| Compound | Symmetry | Method | Shear modulus of elasticity [GPa] | Tensile modulus [GPa] | Poisson coefficient | ρ [g cm⁻³] | K [GPa] | Elastic anisotropy index Aᵁ |
|---|---|---|---|---|---|---|---|---|
| TiAg<sub>2</sub>CaS<sub>4</sub> | I-42m | DFT-r2SCAN | 8.7 | 24.6 | 0.42 | 3.70 | 48.0 | 0.95 |